Simulation summary

Q: What does r²SCAN give for Mg2Pt5Ge [Pbam]?
A: The reflectance (450 nm) is 61 %, the reflectance (550 nm) is 67 %, the reflectance (633 nm) is 68 % and the reflectance (650 nm) is 68 %.

Q: What does r²SCAN+rVV10 give for Tl2SeBr2Cl4 [I4/m]?
A: The formation energy is -0.77 eV/atom.

Q: What does r²SCAN give for K2PuZrS4 [P2/m]?
A: The volume is 25.0 Å³/atom.

Task: estimate the r²SCAN result for Tl2Mn2ZrSe4 [C2/m].
Answer: volume 24.7 Å³/atom